Simulation summary

compound	symmetry	system	method	remark	result
BaPbHf₂O₆	Imm2	-	DFT-HSE06	-	volume 14.3 Å³ per atom
Au₃InBiSb	Amm2	-	DFT-HSE06	-	density of states within about 0.4 eV of the Fermi level 0.310 states/eV per atom
MoAs2	C2/m	(010) surface, 8.2 Å film	DFT-r2SCAN	-	mean distance to the nearest neighbour 2.544 Å; distance between the film's outermost nuclei 6.933 Å; shortest distance between two atoms 2.464 Å
PdCoO₂ delafossite	-	-	DFT-PBEsol	-	volume 10.1 Å³ per atom
PtPd3In4	R-3m	neutral H interstitial, 32-atom cell	DFT-HSE06	-	density of states within about 0.4 eV of the Fermi level 0.268 states/eV per atom
Hf₃TiAs₄	P3m1	-	PET-OMat-S (machine-learned potential)	-	lowest optical phonon at the zone centre (negative if imaginary) 73.92 cm⁻¹
Cu6ZnGa	P-6m2	-	DFT-r2SCAN	-	lattice constant a 5.143 Å; lattice constant c 4.191 Å
La₂Cu₄Ga₃Sn	P-4m2	Cu_Ga[0] (4-fold site), relative to the pure elements, supercell of 30 atoms	DFT-r2SCAN	doubtful	formation energy 0.75 eV
HgZn₃S₃Te	R3m	V_S[0] (site 3 of 3), relative to the pure elements, supercell of 32 atoms	OFR2	doubtful: it includes the strain energy of another functional's geometry	formation energy 4.01 eV
Ta₄Pt₄Si₃Ge	Cm	-	SOGGA	-	volume 15.2 Å³ per atom
Y₅ScP₂As₃Sb	Cm	-	PET-OMat-S (machine-learned potential)	-	volume 24.3 Å³ per atom
La3Ga3Al8	Immm	Si substituting for Ga (10-fold site), 1 in 9	DFT-r2SCAN	doubtful: it includes the strain energy of another functional's geometry	substitution energy 0.47 eV
Ti₂NbVO₈	Imm2	-	DFT-PBEsol	-	magnetic moment 0.16 μB per atom
Hf₃TiS₄Se₄	-	two-dimensional (2D) nanosheet	sX-LDA	doubtful	electron affinity 5.45 eV
InGeTe₃	P-31m	two-dimensional (2D) nanosheet, 4L	DFT (LDA)	-	ionization energy 5.36 eV
alpha-CTa2	P-3m1	neutral B interstitial, 27-atom cell	DFT-PBEsol	-	density of states within about 0.4 eV of the Fermi level 0.290 states/eV per atom
Chevrel-phase YMo6S8	R-3	neutral Y interstitial, 30-atom cell	DFT-r2SCAN	-	largest shift of a host atom 0.487 Å
Si₇C	Pm	-	GFN1-xTB (tight binding)	-	density of states within about 0.4 eV of the Fermi level 0.116 states/eV per atom
NbWV₂S₈	P3m1	Ta_Nb, substitution level 1/4	vdW-DF-C09	-	density of states within about 0.4 eV of the Fermi level 0.447 states/eV per atom; spin polarisation near the Fermi level -14.86 %; net spin moment of the cell 6.304 μB; largest spin moment on one atom 0.774 μB
TiCl₂	R3m	two-dimensional (2D) nanosheet, 2L	HSE06+D3(BJ)	-	electron affinity 3.16 eV
PdZn₃(100) slab	I4/mmm	slab thickness = 7.5 Å	DFT-r2SCAN	-	surface energy 1.35 J/m²
HfIrSn(110) slab	F-43m	slab thickness = 6.7 Å	mBEEF	-	computed band gap 0.00 eV
MgScNi	-	(001) thin film, thickness ≈ 8 Å, indices referred to the ordered cell, In substituted for the outermost Mg	DFT (LDA)	-	density of states within about 0.2 eV of the Fermi level 0.656 states/eV per atom
Fr₄IrO₄	C2/m	V_Fr[0] (6-fold site), 36-atom host supercell	MS1	not the ground state	largest spin moment on one atom 1.482 μB